DFT results

Compound; Symmetry; Case; Functional; Remark; Smallest-magnitude principal value of the ⁴⁵Sc hyperfine tensor [MHz]; Scandium-45 principal hyperfine parameter of second-largest magnitude [MHz]; Largest-magnitude principal value of the ⁴⁵Sc hyperfine tensor [MHz]; Core contribution to the ⁴⁵Sc Fermi contact term [MHz]
ordered Hf0.5Zr0.5O2; Pc; (Sc_Hf–Sc_Hf) defect complex, polar orthorhombic phase, Hf and Zr in alternate (001) planes, charge -1, spin 1/2, about C1 symmetry, nucleus: Sc with 7 O at 2.11 to 2.31 Å, part of the defect, 2.15 Å from the atom with the most spin; HSE06; "transition-metal guests' couplings missed their lab check; this charge is never the stable one"; -15.6; -15.9; -16.7; 1.55